Q: What does r2SCAN on r2SCAN+rVV10 geometries give for Cl_Se-substituted γ-InSe (R3m) at an Cl fraction of 3.12% on the Se site, 5.3×10²⁰ cm⁻³ (bulk layered crystal, ordered array of neutral dopants, site bonded to 3 In in the upper half of its layer (along z), undoped r2SCAN+rVV10 lattice, no SOC) (remark: the same calculation in HSE06 missed its lab check)?
A: The rigid-band optical mass m*_opt along c of the undoped crystal at matched electron density is 0.324 m_0 and the optical mass tensor component normal to c for undoped host bands rigidly filled to the same electron density is 0.357 m_0.

Q: What does r2SCAN on r2SCAN+rVV10 geometries give for Se-site-doped 2H-WSe2 (P63/mmc) with an atomic ratio Sb/(Se + Sb) of 2.08% (6.7×10²⁰ cm⁻³) (layered bulk, neutral dopants in a periodic supercell, undoped r2SCAN+rVV10 lattice parameters, without SOC) (remark: the same calculation in HSE06 missed its lab check)?
A: The rigid-band optical effective mass of the undoped host along the c axis at the same hole density is 1.19 m_0 and the rigid-band basal-plane (⊥ c) hole optical mass of the dopant-free host at the same carrier concentration is 0.754 m_0.

Task: estimate the HSE06 on r2SCAN+rVV10 geometries result for Si_In-substituted γ-InSe (R3m) at an Si fraction of 3.12% on the In site, 5.3×10²⁰ cm⁻³ (layered bulk, q = 0 dopants in a periodic supercell, site adjacent to 3 Se and 1 In on the +z side of its layer, cell fixed at the host r2SCAN+rVV10 lattice, dopant site 3m, spin-orbit coupling not included) (remark: this method missed its lab check; another form is close in energy, and other methods may prefer it).
Answer: rigid-band optical mass m*_opt along c of the undoped crystal at matched electron density 0.320 m_0 and optical mass tensor component normal to c for undoped host bands rigidly filled to the same electron density 0.336 m_0

Q: What does TASK on r2SCAN geometries give for Sb_Ti-doped TiO2 anatase (I41/amd) at 1.56% Ti-site occupancy (4.6×10^20 cm^-3) (periodically repeated neutral dopants, lattice constants fixed at the undoped r2SCAN values, no SOC) (remark: the same calculation in HSE06 missed its lab check)?
A: The rigid-band optical mass m*_opt along c of the undoped crystal at matched electron density is 5.26 m_0 and the optical mass tensor component normal to c for undoped host bands rigidly filled to the same electron density is 0.570 m_0.

Task: estimate the LAK on r2SCAN geometries result for the P-4m2 phase of GaAlAs2 with magnesium substituted for 6.25% of its aluminum atoms (6.8×10²⁰ dopants per cm³) (ordered alloy, periodic dopants in charge state q = 0, undoped lattice parameters from r2SCAN, w/o SOC) (remark: the same calculation in HSE06 missed its lab check).
Answer: rigid-band optical effective mass of the undoped host along the c axis at the same hole density 0.498 m_0 and rigid-band basal-plane (⊥ c) hole optical mass of the dopant-free host at the same carrier concentration 0.499 m_0

Q: What does LAK on r2SCAN geometries give for chlorine-doped rutile GeO2 (P42/mnm), 1.04% O-site substitution, 7.5×10²⁰ cm⁻³ (periodically repeated neutral dopants, lattice constants fixed at the undoped r2SCAN values, no SOC) (remark: the same calculation in HSE06 missed its lab check)?
A: The rigid-band optical mass m*_opt along c of the undoped crystal at matched electron density is 0.360 m_0 and the optical mass tensor component normal to c for undoped host bands rigidly filled to the same electron density is 0.449 m_0.

Q: What does TASK on r2SCAN geometries give for InAlP2, P-4m2 phase, with 1.56% of P replaced by S (3.4 × 10^20 cm^-3) (ordered alloy, periodic dopants in charge state q = 0, undoped lattice parameters from r2SCAN, w/o SOC) (remark: the same calculation in HSE06 missed its lab check)?
A: The rigid-band optical mass m*_opt along c of the undoped crystal at matched electron density is 0.390 m_0 and the optical mass tensor component normal to c for undoped host bands rigidly filled to the same electron density is 0.590 m_0.

Q: What does DFT-r2SCAN give for Cl_O-doped TiO2 anatase (I41/amd) at 1.56% O-site occupancy (9.1×10^20 cm^-3) (neutral dopant superlattice, lattice fixed at the undoped r2SCAN value, C_s site, without SOC) (remark: the same calculation in HSE06 missed its lab check; another form is close in energy, and other methods may prefer it)?
A: The rigid-band optical mass m*_opt along c of the undoped crystal at matched electron density is 6.14 m_0 and the optical mass tensor component normal to c for undoped host bands rigidly filled to the same electron density is 0.615 m_0.

Task: estimate the TASK on r2SCAN geometries result for α-Ga2O3 (R-3c) with Ta on 1.56% of the Ga sites (6.5×10²⁰ cm⁻³) (periodic array of neutral dopants, at the undoped r2SCAN lattice, site symmetry 1, no spin-orbit coupling) (remark: the same calculation in HSE06 missed its lab check; another form is close in energy, and other methods may prefer it; dopant states pin the Fermi level, so the carrier count is an estimate).
Answer: rigid-band optical mass m*_opt along c of the undoped crystal at matched electron density 0.390 m_0 and optical mass tensor component normal to c for undoped host bands rigidly filled to the same electron density 0.372 m_0

Task: estimate the TASK on r2SCAN geometries result for InGaZnO4 (R3m) with [W_Ga] = 4.9×10²⁰ cm⁻³ (4% of all Ga sites) (Ga and Zn in separate layers, periodic neutral dopants, undoped r2SCAN lattice, site symmetry 3m, no SOC) (remark: the same calculation in HSE06 missed its lab check; another form is close in energy, and other methods may prefer it).
Answer: rigid-band optical mass m*_opt along c of the undoped crystal at matched electron density 0.376 m_0 and optical mass tensor component normal to c for undoped host bands rigidly filled to the same electron density 0.366 m_0